At the LDA level, monoclinic Ge2Mg2N3P (C2) (remark: doubtful: it includes the strain energy of another functional's geometry) shows a formation energy referenced to the I-42d phases of MgGeP2 and MgGeN2 of 126.8 meV/atom. According to r2SCAN, rhombohedral ordered In0.6Ga0.4P0.4Sb0.6 (R3m) (on the lattice of In3Al2P2Sb3) (remark: doubtful: differences from other cells or methods may come from unequal k-meshes, smearings or other settings; without LO-TO splitting) has a highest-frequency Γ mode without LO–TO splitting of 346 cm⁻¹.